DFT results

amorphous oxide with a metal composition of In:Ga:Zn = 10:1:1, In atom (bonded to 4 O and 1 H; to 6 O without the defect; 1.94 Å from the defect) at an O vacancy holding one H (charge +1; as H on metal; the missing O was bonded to 3 In; nearest metals In at 2.0 Å, In at 2.3 Å, In at 2.4 Å, In at 3.1 Å and In at 3.6 Å) / HSE06 on r²SCAN geometries (remark: such values missed their lab check, which had only other elements; a learned potential made the glass) / ¹¹⁵In quadrupolar coupling constant C_Q -232 MHz
gaseous AsCl2⁻, singlet, anion of: arsenic dichloride / ωB97X-D3(BJ) (remark: a ground state's spin is unsure) / ZPE 0.051 eV